[optB88-vdW//rev-vdW-DF2] COOH on the methylcyclopentadienyl-modified Rh(111) slab (initial MeCp surface density 1.9 per nm²), surface cell area 1.57 nm² (remark: the same calculation in rev-vdW-DF2 missed its lab check on clean surfaces): ΔE_form with H2O, CH4 and H2 gases as the energy reference = 0.94 eV
[RPBE//rev-vdW-DF2] cyclo[C(CH2CO)CHCHCHCH] adsorbed on Ir(100) (remark: the same calculation in rev-vdW-DF2 missed its lab check): ΔE_form with H2O, CH4 and H2 gases as the energy reference = 7.91 eV
[optB88-vdW//rev-vdW-DF2] CH2CH2OH adsorbed on Ru(0001) precovered with 11.8 F per nm², 1.02 nm² cell (remark: the same calculation in rev-vdW-DF2 missed its lab check on clean surfaces): ΔE_form with CH4, H2O and H2 gases as the energy reference = 1.58 eV, ΔΔE_ads vs. clean surface (positive = weaker binding) = 0.37 eV
[optB88-vdW//rev-vdW-DF2] AlH(N(CH3)2) adsorbed on Al-terminated D023-ZrAl3(110) (remark: the same calculation in rev-vdW-DF2 missed its lab check): formation energy referenced to solid Al and gas-phase CH4, NH3 and H2 = 0.11 eV